crystal, system, theory, remark, result
Cl substituting for Si at the coincidence interface of Si-terminated NiSi2(111) with Si-terminated 3C-SiC(111), "one solute atom per 1.13 nm², matched at 9:13 surface cells, rotated by 13.9°, SiC strained by 2.9% and 2.9%", GGA-PBEsol, "not checked against measurements; an idealized interface, with no sites tried inside the SiC", "solute binding energy at the most stable site relative to a substitutional site in bulk NiSi2, negative if bound -1.50 eV"
Cu_Si substitution at the CSL Σ5 (210)[001] symmetric tilt boundary in CaF2-structured NiSi2, "solute on the Si site 2.4 Å away from the interface plane, boundary area of 1.30 nm² per solute atom", r2SCAN meta-GGA, not checked against measurements, E_seg relative to a substitutional site in bulk NiSi2 (negative if bound) 0.07 eV